Relaxed structures from a DFT study of the reaction SiH4(g) + H* → SiH3* + H2(g) (exchange with a surface group; the molecule's Si atom gives one of its own H atoms to the leaving group, and takes the surface's) at a surface Si atom on H-covered 3C-SiC(001)-2×1

They can include metastable forms and reference structures, such as a clean host or a free molecule. Learned potentials proposed many of the starting structures, and made any amorphous part.

A slab (C48H36Si65), relaxed in r2SCAN+rVV10 with the first 48 atoms held:
149
Lattice="12.311 0 0 0 12.311 0 0 0 27.5" pbc="T T F"
H 1.539 1.739 6
H 4.617 1.739 6
H 7.694 1.739 6
H 10.772 1.739 6
H 1.539 4.416 6
H 4.617 4.416 6
H 7.694 4.416 6
H 10.772 4.416 6
H 1.539 7.895 6
H 4.617 7.895 6
H 7.694 7.895 6
H 10.772 7.895 6
H 1.539 10.572 6
H 4.617 10.572 6
H 7.694 10.572 6
H 10.772 10.572 6
Si 1.539 1.21 7.393
Si 4.617 1.21 7.393
Si 7.694 1.21 7.393
Si 10.772 1.21 7.393
Si 1.539 4.946 7.393
Si 4.617 4.946 7.393
Si 7.694 4.946 7.393
Si 10.772 4.946 7.393
Si 1.539 7.365 7.393
Si 4.617 7.365 7.393
Si 7.694 7.365 7.393
Si 10.772 7.365 7.393
Si 1.539 11.101 7.393
Si 4.617 11.101 7.393
Si 7.694 11.101 7.393
Si 10.772 11.101 7.393
C 0 1.539 8.399
C 3.078 1.539 8.399
C 6.156 1.539 8.399
C 9.233 1.539 8.399
C 0 4.617 8.399
C 3.078 4.617 8.399
C 6.156 4.617 8.399
C 9.233 4.617 8.399
C 0 7.694 8.399
C 3.078 7.694 8.399
C 6.156 7.694 8.399
C 9.233 7.694 8.399
C 0 10.772 8.399
C 3.078 10.772 8.399
C 6.156 10.772 8.399
C 9.233 10.772 8.399
Si 3.09 0 9.526
Si 6.143 0 9.526
Si 9.245 0 9.527
Si 12.299 0 9.527
Si 3.089 3.078 9.456
Si 6.144 3.078 9.456
Si 9.245 3.078 9.456
Si 12.299 3.078 9.457
Si 3.09 6.155 9.526
Si 6.143 6.155 9.526
Si 9.246 6.155 9.526
Si 12.299 6.155 9.527
Si 3.089 9.233 9.456
Si 6.144 9.233 9.456
Si 9.245 9.234 9.456
Si 12.299 9.233 9.456
C 1.539 3.078 10.534
C 7.694 3.077 10.534
C 1.539 9.233 10.534
C 7.694 9.234 10.533
C 1.539 0 10.575
C 4.617 0 10.628
C 7.694 0 10.575
C 10.772 0 10.628
C 4.616 3.077 10.586
C 10.772 3.078 10.587
C 1.539 6.155 10.575
C 4.617 6.155 10.627
C 7.695 6.155 10.575
C 10.772 6.155 10.628
C 4.616 9.234 10.586
C 10.772 9.233 10.586
Si 1.539 1.552 11.623
Si 7.694 1.552 11.623
Si 1.539 4.604 11.623
Si 7.695 4.603 11.623
Si 1.539 7.707 11.623
Si 7.695 7.708 11.621
Si 1.539 10.759 11.623
Si 7.694 10.759 11.623
Si 4.617 1.551 11.718
Si 10.772 1.551 11.718
Si 4.617 4.603 11.717
Si 10.772 4.604 11.718
Si 4.616 7.707 11.716
Si 10.772 7.707 11.717
Si 4.617 10.76 11.717
Si 10.772 10.76 11.718
C 0.02 1.546 12.76
C 3.058 1.545 12.76
C 6.175 1.545 12.759
C 9.213 1.545 12.759
C 0.02 4.61 12.76
C 3.058 4.61 12.76
C 6.176 4.609 12.758
C 9.213 4.611 12.761
C 0.02 7.701 12.76
C 3.058 7.701 12.76
C 6.176 7.702 12.756
C 9.213 7.701 12.758
C 0.02 10.766 12.76
C 3.058 10.766 12.76
C 6.176 10.765 12.759
C 9.213 10.765 12.76
Si 0.348 0 13.789
Si 2.73 0 13.789
Si 6.503 0 13.789
Si 8.885 0 13.789
Si 0.349 3.078 13.806
Si 2.73 3.078 13.806
Si 6.504 3.077 13.806
Si 8.885 3.077 13.807
Si 0.348 6.156 13.789
Si 2.73 6.155 13.789
Si 6.503 6.157 13.782
Si 8.885 6.157 13.79
Si 0.348 9.233 13.805
Si 2.729 9.233 13.805
Si 6.503 9.232 13.804
Si 8.884 9.232 13.805
H 3.439 0.001 15.095
H 5.793 0 15.094
H 9.595 -0.001 15.094
H 11.95 0.001 15.094
H 3.446 3.078 15.107
H 5.783 3.077 15.104
H 9.603 3.075 15.106
H 11.943 3.078 15.107
H 3.44 6.155 15.095
H 5.774 6.159 15.076
H 9.598 6.161 15.092
H 11.95 6.156 15.094
H 3.444 9.232 15.107
H 5.786 9.227 15.105
H 9.6 9.229 15.107
H 11.944 9.233 15.107
H 7.716 4.639 16.7
H 7.414 6.981 17.22
Si 7.095 5.597 17.647
H 5.627 5.401 17.655
H 7.635 5.36 19.007

A slab (C48H36Si65), relaxed in r2SCAN+rVV10 with the first 48 atoms held:
149
Lattice="12.311 0 0 0 12.311 0 0 0 27.5" pbc="T T F"
H 1.539 1.739 6
H 4.617 1.739 6
H 7.694 1.739 6
H 10.772 1.739 6
H 1.539 4.416 6
H 4.617 4.416 6
H 7.694 4.416 6
H 10.772 4.416 6
H 1.539 7.895 6
H 4.617 7.895 6
H 7.694 7.895 6
H 10.772 7.895 6
H 1.539 10.572 6
H 4.617 10.572 6
H 7.694 10.572 6
H 10.772 10.572 6
Si 1.539 1.21 7.393
Si 4.617 1.21 7.393
Si 7.694 1.21 7.393
Si 10.772 1.21 7.393
Si 1.539 4.946 7.393
Si 4.617 4.946 7.393
Si 7.694 4.946 7.393
Si 10.772 4.946 7.393
Si 1.539 7.365 7.393
Si 4.617 7.365 7.393
Si 7.694 7.365 7.393
Si 10.772 7.365 7.393
Si 1.539 11.101 7.393
Si 4.617 11.101 7.393
Si 7.694 11.101 7.393
Si 10.772 11.101 7.393
C 0 1.539 8.399
C 3.078 1.539 8.399
C 6.156 1.539 8.399
C 9.233 1.539 8.399
C 0 4.617 8.399
C 3.078 4.617 8.399
C 6.156 4.617 8.399
C 9.233 4.617 8.399
C 0 7.694 8.399
C 3.078 7.694 8.399
C 6.156 7.694 8.399
C 9.233 7.694 8.399
C 0 10.772 8.399
C 3.078 10.772 8.399
C 6.156 10.772 8.399
C 9.233 10.772 8.399
Si 3.09 0 9.527
Si 6.143 0 9.527
Si 9.246 0 9.527
Si 12.299 0 9.527
Si 3.089 3.078 9.456
Si 6.144 3.078 9.456
Si 9.245 3.078 9.456
Si 12.299 3.078 9.457
Si 3.09 6.155 9.526
Si 6.143 6.156 9.526
Si 9.246 6.156 9.527
Si 12.299 6.155 9.527
Si 3.089 9.233 9.457
Si 6.144 9.233 9.456
Si 9.245 9.233 9.456
Si 12.299 9.233 9.457
C 1.539 3.078 10.534
C 7.695 3.077 10.533
C 1.539 9.233 10.534
C 7.694 9.234 10.533
C 1.539 0 10.575
C 4.617 0 10.628
C 7.694 0 10.575
C 10.772 0 10.628
C 4.616 3.077 10.586
C 10.772 3.078 10.587
C 1.539 6.156 10.575
C 4.616 6.156 10.627
C 7.695 6.156 10.575
C 10.772 6.156 10.628
C 4.616 9.234 10.586
C 10.772 9.233 10.587
Si 1.539 1.552 11.624
Si 7.694 1.552 11.623
Si 1.539 4.604 11.623
Si 7.695 4.603 11.622
Si 1.539 7.707 11.624
Si 7.695 7.708 11.622
Si 1.539 10.759 11.623
Si 7.694 10.759 11.623
Si 4.616 1.551 11.718
Si 10.772 1.551 11.718
Si 4.616 4.604 11.716
Si 10.772 4.605 11.718
Si 4.616 7.707 11.716
Si 10.772 7.707 11.719
Si 4.617 10.76 11.718
Si 10.772 10.759 11.719
C 0.02 1.545 12.76
C 3.058 1.545 12.76
C 6.175 1.545 12.76
C 9.213 1.545 12.76
C 0.02 4.61 12.76
C 3.058 4.61 12.76
C 6.176 4.609 12.755
C 9.212 4.611 12.76
C 0.02 7.701 12.76
C 3.058 7.701 12.76
C 6.176 7.702 12.756
C 9.212 7.701 12.761
C 0.02 10.766 12.76
C 3.058 10.765 12.76
C 6.176 10.766 12.759
C 9.213 10.765 12.76
Si 0.348 0 13.789
Si 2.73 0 13.789
Si 6.503 0 13.789
Si 8.885 0 13.79
Si 0.348 3.078 13.805
Si 2.73 3.078 13.805
Si 6.503 3.079 13.804
Si 8.884 3.078 13.805
Si 0.348 6.156 13.789
Si 2.73 6.156 13.79
Si 6.501 6.155 13.78
Si 8.883 6.156 13.791
Si 0.348 9.233 13.805
Si 2.73 9.233 13.806
Si 6.503 9.233 13.804
Si 8.884 9.233 13.807
H 3.439 0 15.094
H 9.595 -0.001 15.094
H 11.949 0 15.094
H 3.444 3.079 15.107
H 5.783 3.083 15.104
H 9.602 3.08 15.106
H 11.944 3.077 15.107
H 3.44 6.156 15.096
H 5.769 6.151 15.071
H 9.59 6.156 15.097
H 11.949 6.156 15.094
H 3.447 9.231 15.107
H 5.782 9.233 15.102
H 9.602 9.233 15.107
H 11.942 9.233 15.106
H 5.794 12.307 15.094
H 4.963 7.736 17.249
H 7.244 6.928 17.306
H 5.402 5.378 17.566
Si 5.881 6.748 17.863
H 5.919 6.953 19.33

A slab (C48H34Si65), relaxed in r2SCAN+rVV10 with the first 48 atoms held:
147
Lattice="12.311 0 0 0 12.311 0 0 0 27.5" pbc="T T F"
H 1.539 1.739 6
H 4.617 1.739 6
H 7.694 1.739 6
H 10.772 1.739 6
H 1.539 4.416 6
H 4.617 4.416 6
H 7.694 4.416 6
H 10.772 4.416 6
H 1.539 7.895 6
H 4.617 7.895 6
H 7.694 7.895 6
H 10.772 7.895 6
H 1.539 10.572 6
H 4.617 10.572 6
H 7.694 10.572 6
H 10.772 10.572 6
Si 1.539 1.21 7.393
Si 4.617 1.21 7.393
Si 7.694 1.21 7.393
Si 10.772 1.21 7.393
Si 1.539 4.946 7.393
Si 4.617 4.946 7.393
Si 7.694 4.946 7.393
Si 10.772 4.946 7.393
Si 1.539 7.365 7.393
Si 4.617 7.365 7.393
Si 7.694 7.365 7.393
Si 10.772 7.365 7.393
Si 1.539 11.101 7.393
Si 4.617 11.101 7.393
Si 7.694 11.101 7.393
Si 10.772 11.101 7.393
C 0 1.539 8.399
C 3.078 1.539 8.399
C 6.156 1.539 8.399
C 9.233 1.539 8.399
C 0 4.617 8.399
C 3.078 4.617 8.399
C 6.156 4.617 8.399
C 9.233 4.617 8.399
C 0 7.694 8.399
C 3.078 7.694 8.399
C 6.156 7.694 8.399
C 9.233 7.694 8.399
C 0 10.772 8.399
C 3.078 10.772 8.399
C 6.156 10.772 8.399
C 9.233 10.772 8.399
Si 3.09 0 9.526
Si 6.144 0 9.526
Si 9.246 0 9.526
Si 12.299 0 9.526
Si 3.09 3.078 9.457
Si 6.144 3.078 9.457
Si 9.244 3.078 9.457
Si 12.299 3.077 9.455
Si 3.091 6.155 9.527
Si 6.143 6.155 9.528
Si 9.244 6.155 9.528
Si 12.298 6.156 9.525
Si 3.09 9.233 9.457
Si 6.144 9.233 9.457
Si 9.244 9.233 9.456
Si 12.3 9.234 9.455
C 1.538 3.076 10.532
C 7.693 3.08 10.536
C 1.539 9.234 10.533
C 7.693 9.232 10.535
C 1.539 0 10.575
C 4.616 0 10.627
C 7.695 0 10.573
C 10.772 0 10.627
C 4.618 3.079 10.588
C 10.773 3.076 10.584
C 1.538 6.155 10.574
C 4.618 6.155 10.631
C 7.692 6.155 10.581
C 10.772 6.155 10.627
C 4.618 9.232 10.588
C 10.773 9.235 10.584
Si 1.539 1.552 11.623
Si 7.695 1.552 11.621
Si 1.536 4.602 11.619
Si 7.691 4.605 11.631
Si 1.538 7.708 11.62
Si 7.693 7.707 11.629
Si 1.539 10.759 11.623
Si 7.695 10.76 11.621
Si 4.617 1.551 11.716
Si 10.772 1.551 11.717
Si 4.616 4.604 11.722
Si 10.773 4.601 11.713
Si 4.617 7.707 11.721
Si 10.774 7.71 11.713
Si 4.617 10.76 11.716
Si 10.772 10.76 11.717
C 0.02 1.545 12.759
C 3.058 1.545 12.76
C 6.177 1.543 12.755
C 9.213 1.545 12.759
C 0.019 4.609 12.757
C 3.053 4.608 12.754
C 6.17 4.609 12.779
C 9.217 4.603 12.754
C 0.019 7.702 12.757
C 3.055 7.702 12.756
C 6.173 7.705 12.773
C 9.217 7.708 12.754
C 0.02 10.766 12.759
C 3.059 10.765 12.76
C 6.177 10.769 12.755
C 9.214 10.766 12.759
Si 0.348 0 13.789
Si 2.73 0 13.789
Si 6.504 0 13.786
Si 8.886 0 13.789
Si 0.347 3.078 13.804
Si 2.728 3.079 13.803
Si 6.503 3.067 13.809
Si 8.886 3.076 13.806
Si 0.345 6.155 13.784
Si 2.724 6.154 13.777
Si 6.512 6.159 13.816
Si 8.896 6.155 13.767
Si 0.347 9.233 13.804
Si 2.728 9.232 13.804
Si 6.504 9.244 13.806
Si 8.886 9.235 13.807
H 3.438 0 15.095
H 5.792 0.001 15.09
H 9.595 -0.001 15.094
H 11.95 0 15.094
H 5.778 3.043 15.104
H 3.444 3.087 15.105
H 9.605 3.077 15.105
H 11.944 3.078 15.106
H 3.432 6.148 15.078
H 9.59 6.155 15.081
H 11.951 6.156 15.091
H 3.444 9.226 15.106
H 9.604 9.234 15.107
H 11.943 9.231 15.105
H 5.778 9.259 15.101
Si 6.192 6.207 16.137
H 6.836 4.964 16.641
H 7.035 7.347 16.59
H 4.849 6.337 16.754
